DFT results

| compound | space group | case | theory | max. long-lived d moment (PM state) [μ_B] | largest instantaneous d-shell moment m$_{inst}$ [μ_B] | effective mass enhancement |
|---|---|---|---|---|---|---|
| MgTiFe4 | F-43m | -0.5% uniaxial strain along [111] | PBEsol+DMFT | 0.887 | 1.954 | 2.209 |